trigonal NiAgAl₃ (space group P3m1) | DFT (PBE) | atomic volume 15.9 Å³ per atom